DFT results

Task: estimate the r2SCAN result for a Re_Pt center in cubic platinum dialuminide (space group Fm-3m, No. 225) (remark: not checked against measurements).
Answer: solution energy (against bulk Re and bulk Pt) 3.70 eV

Task: estimate the RPBE on r²SCAN geometries result for an In_i center in cubic tungsten mononitride (space group Pm-3m, No. 221) (remark: not checked against measurements; it pushes an atom of W off its site).
Answer: solution energy (against bulk In) 4.62 eV

Q: What does r²SCAN+rVV10 give for one Xe atom in non-crystalline GeSe2 (at one cell's lowest site, centred 3.24 Å from the nearest atom of the undisturbed glass, closest contact Xe to Se 3.78 Å) (remark: not checked against measurements; a learned potential made the glass)?
A: The solution energy (from the free gas, negative if bound) is -0.17 eV and the zero-point correction to the solution energy is 0.01 eV.

Task: estimate the rev-vdW-DF2 on r²SCAN+rVV10 geometries result for one triplet O2 molecule in non-crystalline Al2O3 (at one cell's lowest site, centred 2.47 Å from the nearest atom of the undisturbed glass, closest contact O to Al 2.40 Å) (remark: not checked against measurements; a learned potential made the glass; the search can miss sites where the gas takes an electron or reacts).
Answer: solution energy (from the free gas, negative if bound) 1.06 eV

Task: estimate the r²SCAN+rVV10 on rescaled r²SCAN geometries result for the V_N–Cl complex in cubic hafnium nitride (space group Fm-3m, No. 225) (Cl next to 6 Hf and 12 N, including the vacancy's formation, Cl taken from HCl with release of H2, removed N referred to the pure element) (remark: not checked against measurements).
Answer: solution energy (without zero-point energy) 6.38 eV and solution energy (with zero-point energy from r2SCAN) 6.40 eV

Q: What does r2SCAN give for an Y_Ti center in hexagonal Ti2AlC (space group P63/mmc, No. 194) (remark: not checked against measurements)?
A: The solution energy (against bulk Y and bulk Ti) is 1.84 eV.

Q: What does PBEsol on r²SCAN geometries give for a Na_i center in cubic titanium carbide (space group Fm-3m, No. 225) (remark: not checked against measurements; it pushes an atom of C off its site)?
A: The solution energy (against bulk Na) is 7.15 eV.

Task: estimate the optB86b-vdW on r²SCAN geometries result for a Hf_W center in tetragonal tungsten disilicide (space group I4/mmm, No. 139) (remark: not checked against measurements; may not be converged with the cell's size).
Answer: solution energy (against bulk Hf and bulk W) 0.28 eV

Q: What does optB86b-vdW on r²SCAN geometries give for an Ag_Ti center in orthorhombic titanium disilicide (space group Cmcm, No. 63) (rich limits set by the pure elements or spontaneous vacancies, ignoring other compounds) (remark: not checked against measurements)?
A: The solution energy (Ti-rich, Ag from bulk Ag) is 4.43 eV and the solution energy (Si-rich, Ag from bulk Ag) is 2.73 eV.

Q: What does r²SCAN+rVV10 on rescaled r²SCAN geometries give for an Ar_i center in hexagonal pentatitanium trisilicide (space group P63/mcm, No. 193) (most stable site, Ar next to 6 Ti, Ar taken from Ar gas) (remark: not checked against measurements)?
A: The solution energy (without zero-point energy) is 4.66 eV and the solution energy (with zero-point energy from r2SCAN) is 4.70 eV.

Task: estimate the PBEsol on r²SCAN geometries result for an Ge atom dissolved interstitially in amorphous AlN (charge +2, Fermi level at mid-gap, mean over cells' lowest sites) (remark: not checked against measurements; a learned potential made the glass).
Answer: solution energy (against bulk Ge) 1.80 eV and solution energy (against a free Ge atom) -2.35 eV

Q: What does r²SCAN+rVV10 on r²SCAN geometries give for an excess Ag atom dissolved in porous OSG (SiCOH) at two methyl groups per three Si (charge -1, Fermi level at mid-gap, mean over cells' lowest sites) (remark: not checked against measurements; the glass is a bond-switching model)?
A: The solution energy (against bulk Ag) is 4.18 eV and the solution energy (against a free Ag atom) is 1.01 eV.